Computed values

Task: estimate the DD-PBE0 on HSE06 geometries result for a F–Au defect pair (F$_{i}$–Au$_{Si}$) in Si (elemental silicon) (charge -1, spin 1/2, about Cs symmetry, nucleus: Si with 3 Si at 2.32 to 2.36 Å and 1 Au at 2.43 Å, with the most spin) (remark: sensitive to the k-mesh; the isotropic part lacks core polarization).
Answer: isotropic hyperfine interaction with the ²⁹Si nucleus -164 MHz and axial spin-dipolar term b of the ²⁹Si A-tensor (A∥ = a$_{iso}$ + 2b) -28.7 MHz

Q: What does one-shot HSE06 on r²SCAN+rVV10 orbitals and geometries give for an unsupported 4-cation-layer (010) slab cleaved from ferroelectric o-HfO$_{2}$ (Pca21) (polar c axis, bare surfaces) (remark: not checked against measurements; it may have no barrier to the lower form; only metastable)?
A: The surface energy σ (mean of both faces) is 1.92 J m⁻² and the energy above the bulk monoclinic (P21/c) polymorph is 859.4 meV per cation.

Q: What does HSE06 on r²SCAN geometries give for a Zn atom (bonded to 5 O; 2.39 Å from the defect) at interstitial H (charge +1; as a hydroxyl; nearest metals Zn at 2.4 Å, Zn at 2.5 Å, In at 2.7 Å, Ga at 2.7 Å and Zn at 2.8 Å) in a-InGaZnO$_{4}$ obtained at a quenching rate of 3 K ps⁻¹ (remark: such values missed their lab check; a learned potential made the glass; includes a lasting rearrangement of the glass)?
A: The nuclear quadrupole coupling constant C_Q of ⁶⁷Zn is -26.3 MHz.

Q: What does LAK on r²SCAN geometries give for an O atom (bonded to 1 In, 1 Ga and 1 Zn at 1.83 to 2.03 Å) in a-In–Ga–Zn–O with cation ratio In:Ga:Zn = 1:1:2 (quenched sample no. 6, free of defects) (remark: such values missed their lab check; a learned potential made the glass)?
A: The oxygen-17 quadrupolar coupling C_Q is 4.73 MHz.

Task: estimate the ωB97M-V//ωB97X-D3(BJ) result for the gas-phase dissociative ionization e⁻ + Li(MeCp) → Li + MeCp⁺ + 2 e⁻ (remark: not checked against measurements; a ground state's spin is unsure).
Answer: thermodynamic energy threshold E$_{thr}$ at 0 K 11.54 eV

Q: What does RPBE//rev-vdW-DF2 give for the HCl* + O* → OH* + Cl* step on the Si-terminated (10$\bar{1}$2) facet of NbSi$_{2}$ (remark: the surface itself rearranges)?
A: The E$_{a}$ relative to separately adsorbed reactants is 0.25 eV.

Task: estimate the optB88-vdW//rev-vdW-DF2 result for SiHI3 adsorbed on Si-terminated TiSi(210) (axes b < c < a) (remark: the same calculation in rev-vdW-DF2 missed its lab check on binding energies; an adsorbate has partly split; some starts fell apart, so it may be short-lived).
Answer: harmonic ΔG$_{ads}$ at 200 °C, 10 Pa -0.88 eV, harmonic ΔG$_{ads}$ at 300 °C, 10 Pa -0.62 eV and harmonic ΔG$_{ads}$ at 400 °C, 10 Pa -0.36 eV

Task: estimate the HSE06 ΔSCF on r²SCAN+rVV10 geometries result for a C atom (in C8H19N2OW; bonded to 3 H and C; one of 6 alike) of the adsorbed product of the step O-W(NtBu)2(NMe2)* + H2O → O-W(NtBu)2(OH)* + HNMe2 (earlier: W(NtBu)2(NMe2)2 binds at O-H and loses NMe2 as HNMe2) on α-cristobalite SiO$_{2}$(101) surface with 4.9 single silanol groups per nm² (surface coverage 0.61 nm⁻²) (remark: its lab check passed, but had no case like this; the product may have lower forms).
Answer: C 1s core ionization energy (relative to the vacuum level of the surface with no adsorbate, calibrated using one experimental peak) 289.97 eV

Q: What does r²SCAN ΔSCF on r²SCAN+rVV10 geometries give for an Al atom (bonded to H and 2 C, and to 3 Rh of the surface) of intact adsorbed AlHMe2 on uncovered (111) face of rhodium (surface coverage 1.01 nm⁻²) (remark: not checked against measurements; at best metastable, as a reacted form is lower)?
A: The core-level Al 2p3/2 binding-energy shift (relative to Al bonded to H and 2 C in gaseous AlHMe2, after adding the adsorbate-free surface's work function) is -1.86 eV, the initial-state part of the Al 2p3/2 shift (relative to Al bonded to H and 2 C in gaseous AlHMe2, after adding the adsorbate-free surface's work function) is 1.34 eV and the final-state (screening) part of the Al 2p3/2 shift (relative to Al bonded to H and 2 C in gaseous AlHMe2, after adding the adsorbate-free surface's work function) is -3.20 eV.

Q: What does harmonic transition-state theory on optB88-vdW//rev-vdW-DF2 give for the reaction CH3CH2CHC* → CH3CHCHC* + H* on Mo(110) (remark: the same calculation in rev-vdW-DF2 missed its lab check on barriers)?
A: The base-10 logarithm of the forward reaction rate constant in s⁻¹ at 200 °C is 10.1, the base-10 logarithm of the forward reaction rate constant in s⁻¹ at 300 °C is 10.6, the base-10 logarithm of the forward reaction rate constant in s⁻¹ at 400 °C is 11.0 and the log10(k$_{rev}$/s⁻¹) at 300 °C, per site at unit coverages is 6.1.

Task: estimate the DD-r²SCAN result for a B–B defect pair (BSi–BSi) in beta-carborundum (charge-state-specific ground-state geometry) (remark: not checked against measurements).
Answer: defect relaxation volume for q = 0 -9.5 Å³, (dE_f/dε_∥)_min over orientations, (001) biaxial strain, tension positive, q = 0 168 meV/%, largest (most positive or least negative) strain derivative of the formation energy among defect orientations, (001) biaxial tension, q = 0 228 meV/%, rate of change of the formation energy with uniaxial-stress tensile strain along [110], q = 0, lowest value over orientations 37 meV/% and rate of change of the formation energy with uniaxial-stress tensile strain along [110], q = 0, highest value over orientations 141 meV/%

Task: estimate the B3LYP-D4/C-PCM result for Si-N hydrolysis in Si(NH$_{2}$)$_{2}$(OH)-NHSiH$_{3}$ (SiN cluster model, aqueous, ethylenediamine-assisted) (associative attack at 1 molar etchant, with 3 more water molecules included explicitly) (remark: this method missed its lab check; ωB97M-V's Si-N barriers are far below those from measured etch rates).
Answer: Gibbs free energy rise ΔG (25 °C, between the two barrier-defining points of ωB97M-V) 64.3 kJ mol⁻¹